DFT results

[r²SCAN] Ti₂Mn₃Au [P6₃/mmc] (remark: without LO-TO splitting): highest zone-center phonon = 350 cm-1
[LDA] Sc₂TiInO₆ [R3], at 6 GPa: calculated band gap = 0.00 eV
[GGA-PBEsol] AgSbO [Pnma]: lowest optical phonon at the zone centre (negative if imaginary) = -33.66 cm⁻¹
[r²SCAN] MgSc2SiSe6 [R-3] (remark: doubtful): electron effective mass = 1.35 m_e
[r²SCAN] titanium monosulfide [P6̄m2]: bulk modulus = 149 GPa
[B1WC] SrPbH₂O₂ClBr [P3m1], -0.8% uniaxial strain along [11-20]: calculated smallest direct gap = 4.720 eV
[GGA-PBEsol] LaCu3As2 [P-3m1]: formation energy = -0.55 eV/atom
[GGA-PBEsol] Pd5ZnBi [P4/mmm]: elastic constant C33 = 193.4 GPa, elastic constant C44 = 68.45 GPa, Poisson's ratio (Hill average) = 0.352, longitudinal speed of sound in a polycrystal = 4.334 km/s, transverse speed of sound in a polycrystal = 2.071 km/s, elastic Debye temperature = 271.3 K